Simulation summary

We ran r2SCAN+rVV10 on 1T-molybdenum disulphide and found that its interband contribution to ε2 at 3 eV is 6.3 and its interband contribution to ε2 at 5 eV is 12.
We ran r²SCAN on Ag2PtCa8 in C2/m, No. 12 and found that its interband contribution to ε2 at 0.5 eV is 70, its interband contribution to ε2 at 0.75 eV is 40, its interband contribution to ε2 at 1 eV is 23, its interband contribution to ε2 at 1.25 eV is 16, its interband contribution to ε2 at 1.5 eV is 13 and its interband contribution to ε2 at 2 eV is 7.2.
We ran r²SCAN on CuPtRhZr in Pmmm, No. 47 and found that its interband contribution to ε2 at 3 eV is 28 and its interband contribution to ε2 at 5 eV is 8.2.
We ran r²SCAN on IrCa2Si2 in P4/mbm, No. 127 and found that its interband contribution to ε2 at 3 eV is 14 and its interband contribution to ε2 at 5 eV is 8.6.
When ytterbium disilicide in P6/mmm, No. 191 is calculated with r²SCAN, the interband contribution to ε2 at 0.5 eV is 62, the interband contribution to ε2 at 0.75 eV is 59, the interband contribution to ε2 at 1 eV is 58, the interband contribution to ε2 at 1.25 eV is 50, the interband contribution to ε2 at 1.5 eV is 38 and the interband contribution to ε2 at 2 eV is 26.
We ran r²SCAN on Sc8C3OSe4 in R-3m, No. 166 and found that its interband contribution to ε2 at 0.5 eV is 3.7, its interband contribution to ε2 at 0.75 eV is 1.2, its interband contribution to ε2 at 1 eV is 0.60, its interband contribution to ε2 at 1.25 eV is 0.62, its interband contribution to ε2 at 1.5 eV is 1.6 and its interband contribution to ε2 at 2 eV is 5.3.
When BaSb2 in P21/m is calculated with r2SCAN+rVV10, the interband contribution to ε2 at 0.5 eV is 7.3, the interband contribution to ε2 at 0.75 eV is 6.4, the interband contribution to ε2 at 1 eV is 6.6, the interband contribution to ε2 at 1.25 eV is 14, the interband contribution to ε2 at 1.5 eV is 14 and the interband contribution to ε2 at 2 eV is 13.
When AgIrMg4 in C2/m, No. 12 is calculated with r²SCAN, the interband contribution to ε2 at 0.5 eV is 40, the interband contribution to ε2 at 0.75 eV is 38, the interband contribution to ε2 at 1 eV is 31, the interband contribution to ε2 at 1.25 eV is 24, the interband contribution to ε2 at 1.5 eV is 18 and the interband contribution to ε2 at 2 eV is 13.
When laitakarite (Bi4Se3) is calculated with r2SCAN+rVV10, the interband contribution to ε2 at 0.5 eV is 30, the interband contribution to ε2 at 0.75 eV is 24, the interband contribution to ε2 at 1 eV is 22, the interband contribution to ε2 at 1.25 eV is 21, the interband contribution to ε2 at 1.5 eV is 20 and the interband contribution to ε2 at 2 eV is 20.
When IrNi4Zr in F-43m, No. 216 is calculated with r²SCAN, the interband contribution to ε2 at 0.5 eV is 106, the interband contribution to ε2 at 0.75 eV is 106, the interband contribution to ε2 at 1 eV is 59, the interband contribution to ε2 at 1.25 eV is 42, the interband contribution to ε2 at 1.5 eV is 33 and the interband contribution to ε2 at 2 eV is 24.
We ran r²SCAN on V6BP2 in P-62m, No. 189 and found that its interband contribution to ε2 at 0.5 eV is 87, its interband contribution to ε2 at 0.75 eV is 46, its interband contribution to ε2 at 1 eV is 42, its interband contribution to ε2 at 1.25 eV is 39, its interband contribution to ε2 at 1.5 eV is 42 and its interband contribution to ε2 at 2 eV is 28.
We ran r²SCAN on Pt2Ge in I4/mmm and found that its interband contribution to ε2 at 3 eV is 11 and its interband contribution to ε2 at 5 eV is 7.8.
When ZnEuSi in P63/mmc, No. 194 is calculated with r²SCAN, the interband contribution to ε2 at 3 eV is 8.4 and the interband contribution to ε2 at 5 eV is 8.4.
We ran r²SCAN on SnRh3LaB in Cmcm, No. 63 and found that its interband contribution to ε2 at 3 eV is 13 and its interband contribution to ε2 at 5 eV is 7.1.
We ran r²SCAN on IrNbTa2 in Fm-3m, No. 225 and found that its interband contribution to ε2 at 3 eV is 24 and its interband contribution to ε2 at 5 eV is 14.
When La2Au3Al4Si2 in Cmmm is calculated with r²SCAN, the interband contribution to ε2 at 3 eV is 14 and the interband contribution to ε2 at 5 eV is 8.2.